Computed values

compound & space group & case & method & ionization energy [eV] \\
\hline
trigonal Sr$_{3}$InGa$_{3}$O$_{6}$(AsO$_{4}$)$_{2}$(10$\bar{1}$0) surface & P321 & - & GGA-PBEsol & 5.97 \\
Sc2CI2 & P-3m1 & (0001) surface & r2SCAN+rVV10 & 4.87 \\
rhombohedral SrSnSe$_{2}$(0001) surface & R$\bar{3}$m & - & r2SCAN+rVV10 & 4.78 \\
monoclinic YCuI$_{4}$(001) surface & C2/m & - & r2SCAN+D4 & 5.88 \\